Calculated properties

Ag2Ga2Te3Se (C2) was studied in r2SCAN+rVV10, where its rms displacement of Ag along the a axis at 298 K equals 0.176 Å, its b-axis RMS displacement of Ag at 298 K equals 0.170 Å, its rms vibrational amplitude of silver in the c direction at 298 K equals 0.179 Å, its rms displacement of Ga along the a axis at 298 K equals 0.117 Å, its b-axis RMS displacement of Ga at 298 K equals 0.123 Å and its rms vibrational amplitude of gallium in the c direction at 298 K equals 0.123 Å.
Within r2SCAN+rVV10, Cd₂Zn₂TeSe₃ (C2, No. 5) is found to have an rms displacement of Te along the a axis at 298 K of 0.120 Å, a b-axis RMS displacement of Te at 298 K of 0.114 Å, an rms vibrational amplitude of tellurium in the c direction at 298 K of 0.113 Å, an rms displacement of Se along the a axis at 298 K of 0.112 Å, a b-axis RMS displacement of Se at 298 K of 0.113 Å and an rms vibrational amplitude of selenium in the c direction at 298 K of 0.112 Å.
WO(P₂O₇) (C2/m, No. 12) was studied in r2SCAN+rVV10, where its rms displacement of O along the a axis at 298 K equals 0.106 Å, its b-axis RMS displacement of O at 298 K equals 0.100 Å and its rms vibrational amplitude of oxygen in the c direction at 298 K equals 0.097 Å.
Within r2SCAN, Cu₂ZnHfS₄ (I4̄2m, No. 121) is found to have an rms vibrational amplitude of copper in the c direction at 298 K of 0.153 Å, a √⟨u_⊥c²⟩ of Cu at 298 K of 0.134 Å, an rms vibrational amplitude of zinc in the c direction at 298 K of 0.116 Å, a √⟨u_⊥c²⟩ of Zn at 298 K of 0.122 Å, an rms vibrational amplitude of hafnium in the c direction at 298 K of 0.103 Å and a √⟨u_⊥c²⟩ of Hf at 298 K of 0.097 Å.
Within r2SCAN+U, Mn₂FeWO₆ (P1, No. 1) is found to have an rms displacement of Mn along the a axis at 298 K of 0.081 Å, a b-axis RMS displacement of Mn at 298 K of 0.083 Å, an rms vibrational amplitude of manganese in the c direction at 298 K of 0.097 Å, an rms displacement of Fe along the a axis at 298 K of 0.073 Å, a b-axis RMS displacement of Fe at 298 K of 0.076 Å and an rms vibrational amplitude of iron in the c direction at 298 K of 0.085 Å.
As2Se2S (C2/m) was studied in r2SCAN+rVV10, where its rms displacement of As along the a axis at 298 K equals 0.137 Å, its b-axis RMS displacement of As at 298 K equals 0.107 Å, its rms vibrational amplitude of arsenic in the c direction at 298 K equals 0.137 Å, its rms displacement of Se along the a axis at 298 K equals 0.118 Å, its b-axis RMS displacement of Se at 298 K equals 0.100 Å and its rms vibrational amplitude of selenium in the c direction at 298 K equals 0.143 Å.
Cd₂FeGeO₄ (P1, No. 1) was studied in r2SCAN+U, where its rms displacement of Ge along the a axis at 298 K equals 0.077 Å, its b-axis RMS displacement of Ge at 298 K equals 0.077 Å, its rms vibrational amplitude of germanium in the c direction at 298 K equals 0.076 Å, its rms displacement of O along the a axis at 298 K equals 0.098 Å, its b-axis RMS displacement of O at 298 K equals 0.101 Å and its rms vibrational amplitude of oxygen in the c direction at 298 K equals 0.098 Å.
Within r2SCAN, BaAg₂SiSeS₃ (P1, No. 1) is found to have an rms displacement of Si along the a axis at 298 K of 0.097 Å, a b-axis RMS displacement of Si at 298 K of 0.098 Å, an rms vibrational amplitude of silicon in the c direction at 298 K of 0.098 Å, an rms displacement of Se along the a axis at 298 K of 0.123 Å, a b-axis RMS displacement of Se at 298 K of 0.112 Å and an rms vibrational amplitude of selenium in the c direction at 298 K of 0.113 Å.
Ag₂In₂Se₃S (C2, No. 5) was studied in r2SCAN+rVV10, where its rms displacement of Se along the a axis at 298 K equals 0.148 Å, its b-axis RMS displacement of Se at 298 K equals 0.135 Å, its rms vibrational amplitude of selenium in the c direction at 298 K equals 0.134 Å, its rms displacement of S along the a axis at 298 K equals 0.126 Å, its b-axis RMS displacement of S at 298 K equals 0.143 Å and its rms vibrational amplitude of sulfur in the c direction at 298 K equals 0.142 Å.
Bi₆CoO₈(SO₄)₂ (C2, No. 5) was studied in r2SCAN+U, where its rms displacement of S along the a axis at 298 K equals 0.095 Å, its b-axis RMS displacement of S at 298 K equals 0.118 Å, its rms vibrational amplitude of sulfur in the c direction at 298 K equals 0.100 Å, its rms displacement of O along the a axis at 298 K equals 0.132 Å, its b-axis RMS displacement of O at 298 K equals 0.139 Å and its rms vibrational amplitude of oxygen in the c direction at 298 K equals 0.134 Å.
CaCoN₃ (C2/m, No. 12) was studied in r2SCAN, where its rms displacement of N along the a axis at 298 K equals 0.112 Å, its b-axis RMS displacement of N at 298 K equals 0.141 Å and its rms vibrational amplitude of nitrogen in the c direction at 298 K equals 0.085 Å.
Within r2SCAN+rVV10, Nb2TeS3 (Pm) is found to have an rms displacement of Nb along the a axis at 298 K of 0.073 Å, a b-axis RMS displacement of Nb at 298 K of 0.076 Å, an rms vibrational amplitude of niobium in the c direction at 298 K of 0.092 Å, an rms displacement of Te along the a axis at 298 K of 0.087 Å, a b-axis RMS displacement of Te at 298 K of 0.086 Å and an rms vibrational amplitude of tellurium in the c direction at 298 K of 0.091 Å.
Within r2SCAN, SrTiGe₂O₇ (C2, No. 5) is found to have an rms displacement of Sr along the a axis at 298 K of 0.091 Å, a b-axis RMS displacement of Sr at 298 K of 0.072 Å, an rms vibrational amplitude of strontium in the c direction at 298 K of 0.106 Å, an rms displacement of Ti along the a axis at 298 K of 0.064 Å, a b-axis RMS displacement of Ti at 298 K of 0.068 Å and an rms vibrational amplitude of titanium in the c direction at 298 K of 0.066 Å.
Within r2SCAN+rVV10, BaAg₂GeSe₂S₂ (C2, No. 5) is found to have an rms displacement of Ag along the a axis at 298 K of 0.172 Å, a b-axis RMS displacement of Ag at 298 K of 0.168 Å, an rms vibrational amplitude of silver in the c direction at 298 K of 0.137 Å, an rms displacement of Ba along the a axis at 298 K of 0.120 Å, a b-axis RMS displacement of Ba at 298 K of 0.114 Å and an rms vibrational amplitude of barium in the c direction at 298 K of 0.126 Å.
Within r2SCAN, beta-Ga2Se3 (Cc) is found to have an rms displacement of Ga along the a axis at 298 K of 0.106 Å, a b-axis RMS displacement of Ga at 298 K of 0.107 Å, an rms vibrational amplitude of gallium in the c direction at 298 K of 0.102 Å, an rms displacement of Se along the a axis at 298 K of 0.105 Å, a b-axis RMS displacement of Se at 298 K of 0.107 Å and an rms vibrational amplitude of selenium in the c direction at 298 K of 0.111 Å.
Within r2SCAN+rVV10, ordered Hg₀.₇₅Cd₀.₂₅S (Pmn2₁, No. 31) is found to have an rms displacement of Hg along the a axis at 298 K of 0.194 Å, a b-axis RMS displacement of Hg at 298 K of 0.194 Å, an rms vibrational amplitude of mercury in the c direction at 298 K of 0.201 Å, an rms displacement of Cd along the a axis at 298 K of 0.151 Å, a b-axis RMS displacement of Cd at 298 K of 0.151 Å and an rms vibrational amplitude of cadmium in the c direction at 298 K of 0.154 Å.